First-principles data

We ran MACE-MPA-0 (machine-learned potential) on Gd2Au2In [P4/mbm] and found that its c44 is 41.02 GPa, its Poisson's ratio (Hill) is 0.325, its longitudinal sound speed in the polycrystalline material is 3.293 km/s, its isotropic aggregate V_S is 1.676 km/s and its Debye temperature derived from elastic moduli is 192.3 K.
When cubic Rh₃V [Pm3̄m, No. 221] is calculated with vdW-DF-C09, the c44 is 219.5 GPa, the Poisson's ratio (Hill) is 0.248, the longitudinal sound speed in the polycrystalline material is 6.784 km/s, the isotropic aggregate V_S is 3.927 km/s and the Debye temperature derived from elastic moduli is 547.1 K.
When tetragonal In₃PAs₂ [I4̄m2, No. 119] is calculated with PBEsol, the c44 is 37.21 GPa, the Poisson's ratio (Hill) is 0.295, the hardness (Vickers, empirical estimate) is 4.217 GPa, the longitudinal sound speed in the polycrystalline material is 4.248 km/s, the isotropic aggregate V_S is 2.289 km/s and the Debye temperature derived from elastic moduli is 252.7 K.
We ran PBEsol on tetragonal CuFeAg₂As₂O₈ [P4̄, No. 81] and found that its c44 is 19.85 GPa, its largest single-site spin moment (m_max) is 3.508 Bohr magnetons, its Poisson's ratio (Hill) is 0.353, its longitudinal sound speed in the polycrystalline material is 4.014 km/s, its isotropic aggregate V_S is 1.911 km/s and its Debye temperature derived from elastic moduli is 267.3 K.
We ran PBEsol+D3(BJ) on NbIr3 [Pm-3m] and found that its c44 is 293.3 GPa, its Poisson's ratio (Hill) is 0.234, its longitudinal sound speed in the polycrystalline material is 5.942 km/s, its isotropic aggregate V_S is 3.501 km/s and its Debye temperature derived from elastic moduli is 476.2 K.
We ran SevenNet-l3i5 (machine-learned potential) on Zr4SnC2Se [P-6m2] and found that its c44 is 63.22 GPa, its Poisson's ratio (Hill) is 0.305, its longitudinal sound speed in the polycrystalline material is 5.733 km/s, its isotropic aggregate V_S is 3.037 km/s and its Debye temperature derived from elastic moduli is 389.3 K.
When tetragonal MoCrNb₂Ta₈ [I4/mmm, No. 139] is calculated with SevenNet-0 (machine-learned potential), the c44 is 12.52 GPa, the Poisson's ratio (Hill) is 0.455, the longitudinal sound speed in the polycrystalline material is 4.061 km/s, the isotropic aggregate V_S is 1.168 km/s and the Debye temperature derived from elastic moduli is 152.5 K.
We ran MACE-MPA-0 (machine-learned potential) on rhombohedral InLuO₃ [R3c, No. 161] (with the lattice vectors of LuBiO₃) and found that its c44 is 41.54 GPa, its Poisson's ratio (Hill) is 0.232, its longitudinal sound speed in the polycrystalline material is 4.299 km/s, its isotropic aggregate V_S is 2.540 km/s and its Debye temperature derived from elastic moduli is 336.9 K.
We ran PET-OMat-S (machine-learned potential) on tetragonal CdIn₃Mg₄ [P4/mmm, No. 123] (remark: doubtful: it relaxed to a cell whose proportions differ from the given one's by over 8%) and found that its c44 is 11.11 GPa, its Poisson's ratio (Hill) is 0.376, its longitudinal sound speed in the polycrystalline material is 3.323 km/s, its isotropic aggregate V_S is 1.481 km/s and its Debye temperature derived from elastic moduli is 174.6 K.
When rhombohedral SnPd₂Lu₂Li₂Si [R3m, No. 160] (with the lattice vectors of Li₂Lu₂Pd₂SiGe) is calculated with PET-OMat-S (machine-learned potential), the c44 is 44.12 GPa, the Poisson's ratio (Hill) is 0.305, the longitudinal sound speed in the polycrystalline material is 4.554 km/s, the isotropic aggregate V_S is 2.414 km/s and the Debye temperature derived from elastic moduli is 316.3 K.
We ran MACE-MPA-0 (machine-learned potential) on rhombohedral VTa₂HfC₃ [R3m, No. 160] and found that its c44 is 61.69 GPa, its Poisson's ratio (Hill) is 0.319, its longitudinal sound speed in the polycrystalline material is 5.663 km/s, its isotropic aggregate V_S is 2.922 km/s and its Debye temperature derived from elastic moduli is 424.4 K.
We ran PET-OMat-S (machine-learned potential) on trigonal Al₂GaAs₃ [P3m1, No. 156] and found that its c44 is 33.62 GPa, its Poisson's ratio (Hill) is 0.244, its hardness (Vickers, empirical estimate) is 5.978 GPa, its longitudinal sound speed in the polycrystalline material is 5.354 km/s, its isotropic aggregate V_S is 3.115 km/s and its Debye temperature derived from elastic moduli is 358.5 K.
We ran PET-OMAD-S (machine-learned potential) on tetragonal MoZr₃C₄ [I4/mmm, No. 139] and found that its c44 is 123.5 GPa, its Poisson's ratio (Hill) is 0.235, its longitudinal sound speed in the polycrystalline material is 7.826 km/s, its isotropic aggregate V_S is 4.607 km/s and its Debye temperature derived from elastic moduli is 665.0 K.
When NiAs-type niobium(II) sulfide is calculated with PET-OMat-S (machine-learned potential), the c44 is 150.8 GPa, the Poisson's ratio (Hill) is 0.256, the longitudinal sound speed in the polycrystalline material is 6.804 km/s, the isotropic aggregate V_S is 3.897 km/s and the Debye temperature derived from elastic moduli is 514.8 K.
We ran PET-OMAD-S (machine-learned potential) on tetragonal Al₃V₄ [I4/mmm, No. 139] and found that its c44 is 84.09 GPa and its Poisson's ratio (Hill) is 0.316.
When cubic GaNi₂Mg [Fm3̄m, No. 225] (with the lattice vectors of MgPd₂Ga) is calculated with PBEsol, the c44 is 12.54 GPa, the largest single-site spin moment (m_max) is 0.000 Bohr magnetons, the Poisson's ratio (Hill) is 0.421, the longitudinal sound speed in the polycrystalline material is 3.450 km/s, the isotropic aggregate V_S is 1.277 km/s and the Debye temperature derived from elastic moduli is 176.1 K.
When Na2ZrF6 [P-31m] is calculated with PET-MAD-S 1.6 (machine-learned potential), the c44 is 40.03 GPa, the Poisson's ratio (Hill) is 0.287, the longitudinal sound speed in the polycrystalline material is 4.870 km/s, the isotropic aggregate V_S is 2.662 km/s and the Debye temperature derived from elastic moduli is 368.8 K.
We ran PET-OMAD-S (machine-learned potential) on Zr4TaN4 [I4/m] and found that its c44 is 84.78 GPa, its Poisson's ratio (Hill) is 0.287, its longitudinal sound speed in the polycrystalline material is 6.473 km/s, its isotropic aggregate V_S is 3.538 km/s and its Debye temperature derived from elastic moduli is 504.1 K.
When tetragonal Sc₄Sb₂PTe [P4/mmm, No. 123] is calculated with PET-OMAD-S (machine-learned potential), the c44 is 29.23 GPa, the Poisson's ratio (Hill) is 0.257, the longitudinal sound speed in the polycrystalline material is 5.110 km/s, the isotropic aggregate V_S is 2.921 km/s and the Debye temperature derived from elastic moduli is 340.4 K.
When rhombohedral CuRhMg₂O₆ [R3, No. 146] is calculated with PET-OMat-S (machine-learned potential), the c44 is 53.20 GPa, the Poisson's ratio (Hill) is 0.341, the longitudinal sound speed in the polycrystalline material is 6.577 km/s, the isotropic aggregate V_S is 3.233 km/s and the Debye temperature derived from elastic moduli is 495.9 K.
We ran PET-OMat-S (machine-learned potential) on TaAu5 [P-62m] and found that its c44 is 31.28 GPa, its Poisson's ratio (Hill) is 0.367, its longitudinal sound speed in the polycrystalline material is 3.542 km/s, its isotropic aggregate V_S is 1.621 km/s and its Debye temperature derived from elastic moduli is 208.8 K.
We ran MACE-MPA-0 (machine-learned potential) on hexagonal Ni₅Mg [P6̄2m, No. 189] and found that its c44 is 53.92 GPa, its Poisson's ratio (Hill) is 0.292, its longitudinal sound speed in the polycrystalline material is 5.076 km/s, its isotropic aggregate V_S is 2.749 km/s and its Debye temperature derived from elastic moduli is 400.4 K.
We ran LDA on Cu3Au-type Ir₃Zr (external pressure of 2 GPa) and found that its c44 is 233.5 GPa, its Poisson's ratio (Hill) is 0.269, its longitudinal sound speed in the polycrystalline material is 5.469 km/s, its isotropic aggregate V_S is 3.075 km/s and its Debye temperature derived from elastic moduli is 414.4 K.
When SrMg2Au2Sn2 [R-3m] is calculated with PET-MAD-S 1.6 (machine-learned potential), the c44 is 21.73 GPa, the Poisson's ratio (Hill) is 0.292, the longitudinal sound speed in the polycrystalline material is 3.353 km/s, the isotropic aggregate V_S is 1.818 km/s and the Debye temperature derived from elastic moduli is 209.9 K.